DFT results

Within r2SCAN+rVV10, the etch step (*Ge)(*GeH)(*Si)Si(OH) + HCl(g) → (*GeH)(*Si)SiCl(OH) + *GeH (HCl breaking the Si-Ge back bond) on Si0.5Ge0.5(100), with OH on each dimer's Si and H on its Ge, on alternate sides of the row (at the Si that starts bonded to O at 1.66, Si at 2.36, Ge at 2.39 and Ge at 2.47 Å, whose 2.39 Å bond breaks, 1.22 nm² cell) (remark: its k-points omit Γ, so the gap may be too wide; one random arrangement of the alloy) is found to have a slab valence band maximum (VBM) including surface states, relative to vacuum, before reaction of -4.72 eV, a position of the slab's lowest empty level prior to reaction, with the vacuum level set to zero of -3.24 eV, a vacuum-aligned highest occupied level of the product slab, free of gaseous products of -4.89 eV and a lowest unoccupied energy level of the slab relative to vacuum after the reaction step and removal of any gaseous product of -3.25 eV.

Within r2SCAN with semicore states, a Ga atom (bonded to 6 O at 1.92 to 2.33 Å) in amorphous In-Ga-Zn oxide (In:Ga:Zn = 3:1:1) (defect-free, quenched sample 8) (remark: such values missed their lab check; a learned potential made the glass) is found to have a ⁷¹Ga C_Q of 18.4 MHz.

The band of the rock of CH3 bonded to Si (the highest in wavenumber of 3 such; 2 modes per cell) at the reacting site after the step O-H* + SiMe3(OMe) → O-SiMe2(OMe)* + CH4 on a-SiO2 with 4.1 surface OH sites per nm² (simulation cell of 1.5 nm²) was studied in r2SCAN+rVV10 (remark: not checked against measurements; one small patch, and a learned potential made the glass; the product may have lower forms), where its IR intensity per cell from the dynamic dipole normal to the surface equals 51 km/mol.

The reaction Si-N + HBr → Si-Br + H-N of one molecule with one Si-N bond in amorphous-phase Si4O5N2 (product state for one 1.62 Å Si–N bond chosen for a low-energy transition state, attacked Si bonded to 4 N, leaving N bonded to 2 Si with a bond angle of 142°) was studied in r2SCAN+rVV10 (remark: a learned potential made the glass; the attacked bond doesn't fully break), where its net Bader charge of the silicon atom under attack equals 3.02 e, its q_Bader(leaving N) equals -1.96 e, its q_Bader(Br of the molecule) equals -0.68 e and its Bader charge on the transferred H atom equals 0.44 e.

Within HSE06-D3(BJ)//r2SCAN+rVV10, the etch step (*N)2SiF2 + HF(g) → (*N)SiF3 + *NH (HF breaking the Si-N back bond, with a neighbouring group of the surface as the proton's relay; once the site has reacted with 1 HF) on a-Si3N4 surface at coverages of 4.3 nm⁻² for NH2 and 4.3 nm⁻² for NH (at the Si atom initially bonded to two F (1.59, 1.60 Å) and two N (1.72, 1.73 Å), 1.73 Å bond cleaved, 1.16 nm² surface cell) (remark: r2SCAN+rVV10 missed its lab check on barriers; its edge-sharing tetrahedra may be unusually reactive; one patch of a glass that a learned potential made; one site of one small amorphous model; the surface is metastable, as it has a lower form) is found to have an energy barrier from the adsorbed reactants to the transition state of 1.17 eV, a barrier height relative to the separated reactants of 0.41 eV and a reverse activation energy of 1.65 eV.

Within r2SCAN meta-GGA, the F_O defect in melt-quenched amorphous InGaZnO4 (quench rate: 270 K/ps) (site-averaged value) (remark: a learned potential made the glass; not checked against measurements; the sites that gave a value needn't be typical) is found to have a Fermi level, counted upwards from the conduction band minimum, at which the ion takes two electrons and parts into a neutral O vacancy and a distant ion (charge +1) of 0.70 eV.

An O atom (neighbours Ga at 1.87 Å (which has 3 O), Ga at 1.89 Å (5 O), In at 2.03 Å (5 O); 2.7 Å from the defect) at an O vacancy holding two H (charge 0; as two H on metals; the missing O was bonded to 3 Ga; nearest metals Ga at 1.9 Å, Ga at 1.9 Å, Ga at 2.1 Å, Ga at 3.1 Å and Ga at 3.6 Å) in amorphous In-Ga mixed oxide with a molar In-to-Ga ratio of 1:5 was studied in HSE06 ΔSCF on r2SCAN geometries (remark: not checked against measurements; a learned potential made the glass), where its ΔE_B(O 1s) with respect to the pristine-film O average equals -0.41 eV.

Co(CH2CHCH2)(CO)3* dissociation into Co(CH2CHCH2)(CO)2* and CO* on the Co/Si-terminated CoSi2(110) surface was studied in optB88-vdW//rev-vdW-DF2 (remark: the same calculation in rev-vdW-DF2 missed its lab check; an adsorbed state has a lower form, perhaps behind a barrier; DFT didn't follow the whole path), where its intrinsic activation energy of the surface step, from the adsorbed reactant equals 0.16 eV.

Within r2SCAN meta-GGA, the 10 O atoms (those within 4 Å of the defect) at an O vacancy (charge +2; the missing O was bonded to 1 In and 3 Ga; nearest metals Ga at 1.8 Å, Ga at 2.3 Å, In at 2.8 Å, Ga at 3.2 Å and Ga at 3.5 Å) in amorphous In-Ga mixed oxide with a molar In-to-Ga ratio of 1:2 (remark: not checked against measurements; a learned potential made the glass; without the cell's charged background, about 0.2 eV higher per unit of positive charge) is found to have an initial-state contribution to the mean oxygen 1s binding-energy shift from the same atoms in the absence of the defect of -0.07 eV.

Within r2SCAN meta-GGA, O on Sb's site at the Ga core of the 90° Shockley partial in GaSb (F-43m) (Burgers vector 1/6⟨112⟩, line along ⟨110⟩, glide plane (111), core structure: glide set, with the double-period reconstruction, one defect per 17.3 Å of line) (remark: not checked against measurements) is found to have a (+1/-1) transition level above the bulk valence band maximum for the defect in bulk material of 0.17 eV.

F bound to the Mo vacancy in Mo2C (Pbcn) (F adjacent to 3 Mo and 1 C, including the cost of creating the Mo vacancy, relative to gas-phase F2 and pure molybdenum) was studied in RPBE on rescaled r2SCAN geometries (remark: not checked against measurements), where its energy of solution ΔE_sol (ZPE not included) equals 1.18 eV and its dissolution energy with r2SCAN zero-point correction equals 1.21 eV.

Within r2SCAN molecular dynamics, the recoil ejection of AlF(OH) from the surface of non-crystalline Al2O3 with OH, rearranged, then with added HF at an areal density of 0.9 nm⁻² (single trajectory, recoil energy 16.22 eV, whole AlF(OH) group kicked along the outward surface normal, 2 Al–O bonds to the surface, group's Al atom 2.05 Å below the topmost atom, 1.11 nm² cell, 0 K) (remark: a learned potential made the glass) is found to have a restoring force on AlF(OH) at 68.78 fs of 2.66 eV/Å, a restoring force on AlF(OH) at 85.72 fs of 1.39 eV/Å and a restoring force on AlF(OH) at 103.72 fs of 0.11 eV/Å.

A Zn atom (bonded to 4 O; 3.91 Å from the defect) at an O vacancy holding two H (charge +2; as one H on metal and a hydroxyl; the missing O was bonded to 4 Zn; nearest metals Zn at 1.9 Å, Zn at 1.9 Å, Zn at 2.3 Å, Zn at 2.9 Å and Zn at 3.1 Å) in amorphous Ga-Zn mixed oxide with a molar Ga-to-Zn ratio of 1:5 was studied in r2SCAN meta-GGA (remark: such values missed their lab check; a learned potential made the glass), where its ⁶⁷Zn C_Q equals -27.5 MHz and its asymmetry parameter η of the electric field gradient tensor equals 0.26.

Within HSE06 on r2SCAN+rVV10 geometries, wurtzite GaN with Zn on 12.5% of the cation sites and Sn on 12.5% of the cation sites (stress-free, one quasi-random Ga36Zn6Sn6N48 cell, uniform polarization reversal through the layered hexagonal structure) (remark: not checked against measurements) is found to have an activation barrier for ferroelectric switching of 402.1 meV per formula unit.

the reaction HfBr4* + Si* → HfBr3* + SiBr* on Si-terminated HfSi(210) (axes b < c < a) was studied in RPBE//rev-vdW-DF2, where its barrier height from the separately adsorbed reactants equals 1.34 eV.

Within PBEsol on HSE06 geometries, Hf at the Al position next to a N monovacancy (Hf_Al–V_N) in AlN (charge -1, spin 1/2, about C1 symmetry, nucleus: Al with 3 N at 1.93 to 1.96 Å, 2.84 Å from the atom with the most spin) is found to have a quadrupole coupling constant C_Q(²⁷Al) of -5.22 MHz and a Voronoi spin population of the atom of 0.139 electrons.

S trapped at a vacancy of Zr in ZrSi2 (Cmcm) was studied in r2SCAN+rVV10 on rescaled r2SCAN geometries (remark: not checked against measurements), where its log10 of the vacancy-to-host-atom ratio at which half of the sulfur is trapped at 100 °C equals -33.6, its log10 of the vacancy-to-host-atom ratio at which half of the sulfur is trapped at 400 °C equals -18.9 and its log10 of the vacancy-to-host-atom ratio at which half of the sulfur is trapped at 800 °C equals -12.0.

the reaction SiH2F2* → SiHF2* + H* on Si/Ti-terminated Ti5Si3(0001) was studied in RPBE//rev-vdW-DF2 (remark: not checked against measurements; the program warned about an electronic state), where its reaction energy at infinite separation of the adsorbed species equals -0.81 eV.

Within r2SCAN+rVV10, the removal of one surface atom as SiBr(g) on 4H-SiC(11-20) with 1.9 Br per nm² adsorbed onto the initially bare surface (cell area 1.07 nm²) (remark: not checked against measurements; an upper bound) is found to have an E_removal (easiest site found, any ligands from the surface) of 8.99 eV.

the aqueous conversion of [In(C3H4N2)3(H2O)3]³⁺ (octahedral, singlet, ligand bound by 3 ring N, protonated at ring N ×3) to [In(C3H4N2)3(H2O)2]³⁺ (trigonal bipyramidal, singlet, ligand bound by 3 ring N, protonated at ring N ×3) (balanced by liquid water; ligand, in any protonation state: imidazole) was studied in PBE0-D3(BJ)/SMD//B3LYP-D4 with no outer waters (remark: not checked against measurements), where its standard ΔG at 25 °C equals 14.0 kJ mol⁻¹.

Ni on Ti's site in anatase TiO2 (I41/amd) (net spin 2 μB at charge +2 and 1 μB at charge +1) was studied in HISS (remark: the same atoms are lower as another defect; the host also self-traps holes; such values missed their lab check), where its vertical valence-band-to-defect transition energy, initial charge +2 equals 2.52 eV.

Within harmonic transition-state theory on optB88-vdW//rev-vdW-DF2, the reaction Si(CH3)(N(C(CH3)(NCH3))(CH3))* → SiN(C(CH3)(NCH3))(CH3)* + CH3* on Ni(111) (remark: the same calculation in rev-vdW-DF2 missed its lab check on barriers) is found to have a log10(k_1/s⁻¹), forward step, T = 200 °C of 1.1, a log10(k_1/s⁻¹), forward step, T = 300 °C of 3.2, a log10(k_1/s⁻¹), forward step, T = 400 °C of 4.7 and a log10 of the backward rate constant in site⁻¹ s⁻¹ at 300 °C and unit coverages of 6.6.

The reaction O-H* + Sn(OMe)4 → O-Sn(OMe)3* + MeOH (first ligand exchange) on hydroxylated β-Ga2O3(010), with 5.8 terminal OH and 5.8 bridging OH per nm² (1.37 nm² cell) was studied in rev-vdW-DF2//r2SCAN+rVV10 (remark: not checked against measurements; other bonds change too), where its E_ads of the unreacted molecule (negative = bound) equals -3.21 eV.

An O atom (bonded to 2 In and 2 Zn; 2.60 Å from the defect) at two interstitial H from a split H2 (charge 0; as one H on metal and a hydroxyl; the metals nearest to either H are Zn at 1.7 Å, In at 2.1 Å, In at 2.6 Å, In at 2.8 Å and In at 2.9 Å) in amorphous In-Zn mixed oxide with a molar In-to-Zn ratio of 2:1 was studied in r2SCAN meta-GGA (remark: such values missed their lab check; a learned potential made the glass), where its electric quadrupole coupling constant C_Q of the O-17 nucleus equals 1.12 MHz and its asymmetry parameter η of the electric field gradient tensor equals 0.30.

Within rev-vdW-DF2//r2SCAN+rVV10, the reaction SiH2CH3* + H* → SiH2* + CH4(g) (elimination from an adsorbed fragment; the group's CH3 leaves with the other site's H) at neighbouring atoms of two dimers in one row (Ge-SiH2CH3 and Ge-H) on otherwise hydrogen-terminated Ge(001) 2x1 surface (surface supercell of 2.56 nm²) (remark: not checked against measurements; a lower path may exist; a spin crossing wasn't calculated; a state with two lone dangling bonds may have a lower, spin-polarized form; other bonds change too; the path's product lies well above the lowest) is found to have a reverse activation barrier measured from the adsorbed final state of 1.31 eV.

Within DFT (PBEsol), Rh at the Σ13 (510)[001] symmetric tilt grain boundary in bcc Mo (one solute atom per 0.76 nm²) (remark: only its sign in r2SCAN was checked against measurements) is found to have a ΔW_sep per solute atom (Rice-Wang), solute at the most stable site of either fracture surface, negative for embrittlement of -0.77 eV.

Within r2SCAN meta-GGA, an O atom (bonded to 3 In and 1 Zn; 2.67 Å from the defect) at an O vacancy with one H 2.0 Å away (charge -1; as H on metal; the missing O was bonded to 1 In and 3 Zn; the metals nearest to the vacant site are In at 1.6 Å, Zn at 1.9 Å, Zn at 2.1 Å, Zn at 2.6 Å and Zn at 3.3 Å) in amorphous In-Zn mixed oxide with a molar In-to-Zn ratio of 1:1 (remark: not checked against measurements; a learned potential made the glass; it may ionize in a larger cell; metals trap two of the electrons, and in HSE06 such forms are almost never as stable as charge +1; without the cell's charged background, about 0.2 eV higher per unit of positive charge; with the core hole its sign may differ) is found to have an O 1s binding energy shift without final-state effects, relative to the O average in the defect-free film of 0.21 eV and an O 1s binding energy shift in the initial-state approximation, relative to the same atom without the defect of -0.14 eV.

Within RPBE on r2SCAN geometries, Ta on Os's site at the I2 stacking fault on (0001) in Os (P63/mmc) (remark: not checked against measurements) is found to have a segregation energy at the site closest to the fault plane (negative = bound) of -0.295 eV.

Within RPBE//rev-vdW-DF2, the reaction MoBr4* → MoBr3* + Br* on Si-terminated Mo3Si(110) precovered with 7.4 Br per nm² (1.35 nm² cell) (remark: it binds differently on the clean surface) is found to have a transition-state energy relative to that on the clean surface, both referenced to the gas phase of 6.37 eV.

The band of the antisymmetric C-H stretch of CH3 bonded to two Rh (one mode per cell) at the reacting site after the step OMe* → O* + CH3* (earlier: OMe is adsorbed alone) on uncovered (111) face of rhodium (simulation cell of 1.0 nm²) was studied in r2SCAN+rVV10 (remark: the product may have lower forms), where its average length of the stretching bonds equals 1.095 Å and its Cartesian harmonic force constant k coupling the two atoms along their bond equals 29.9 eV/Å².

a substitutional H on an O site in amorphous gallium zinc oxide (Ga/Zn = 5/1) (24 sampled electron trap sites, E_F at the CBM) was studied in HISS (remark: a learned potential made the glass; not checked against measurements), where its fraction of sites with stable charge state +1 equals 21 %.

Within LAK on r2SCAN geometries, an O atom (bonded to 2 In and 2 Zn; 2.30 Å from the defect) at an O vacancy holding two H (charge +2; as one H on metal and a hydroxyl; the missing O was bonded to 2 In and 2 Zn; nearest metals Zn at 1.9 Å, In at 2.4 Å, Zn at 2.7 Å, In at 2.7 Å and Zn at 3.1 Å) in amorphous In-Zn oxide (In:Zn = 1:2) (remark: such values missed their lab check; a learned potential made the glass) is found to have an electric quadrupole coupling constant C_Q of the O-17 nucleus of -1.47 MHz.